Simulation summary

[DFT-r2SCAN] O2_i molecule in a-In-Ga-Zn-O at an In:Ga:Zn atomic ratio of 3:1:2 (remark: a learned potential made the glass; not checked against measurements, and a related check on crystals missed): standard deviation over sites beside voids of the effective correlation energy U = 0.34 eV
[HISS] an interstitial O2 molecule in amorphous In-Ga oxide (In:Ga = 1:5) (remark: a learned potential made the glass; not checked against measurements, and a related check on crystals missed): standard deviation over sites beside voids of the effective correlation energy U = 0.36 eV